Computed values

compound & symmetry & system & theory & remark & surface energy [J/m2] & expt. \\
\hline
B20 cobalt monogermanide & - & (001) surface plane, 9.1 Å slab & DFT-PBE & doubtful: it includes the strain energy of another functional's geometry & 1.3 & - \\
CaGaGeH & #156 & (11-20) surface plane, 8.3 Å slab & DFT (r2SCAN) & - & 0.9 & - \\
ε-tricopper antimonide & #59 & (100) surface plane, 6.4 Å slab & PW91 & doubtful: it includes the strain energy of another functional's geometry & 0.9 & - \\
Fe$_{2}$GeSi & #4 & (001) surface plane, 4.6 Å slab & SevenNet-0 (machine-learned potential) & - & 1.3 & - \\
Co2Cu3 & Immm & (001) surface, 18.4 Å film & DFT-PBEsol & - & 2.0 & - \\
titanium monoselenide & #194 & (10-10) surface plane, 8.7 Å slab & DFT-PBEsol & - & 1.1 & - \\
RuNiGe$_{2}$ & #4 & (100) surface plane, 4.8 Å slab & DFT (LDA) & doubtful: it includes the strain energy of another functional's geometry & 1.9 & - \\
barium diselenide & #15 & (010) surface plane, 7.2 Å slab & DFT (LDA) & - & 0.7 & - \\
aluminium oxide & #160 & (11-20) surface plane, 4.5 Å slab & MACE-MPA-0 (machine-learned potential) & - & 1.3 & Al2O3 (phase not stated): mean surface energy = 0.905 J/m² (polycrystal) \\
NaIn2 & P6/mmm & (10-11) surface, 5.5 Å film & DFT-PBE & - & 0.3 & - \\
fluorite-type cobalt disilicide & #225 & (111) surface plane, 9.2 Å slab & SevenNet-0 (machine-learned potential) & - & 0.9 & - \\
antifluorite sodium selenide & - & (110) surface plane, 14.5 Å slab & PET-OMat-S (machine-learned potential) & - & 0.3 & - \\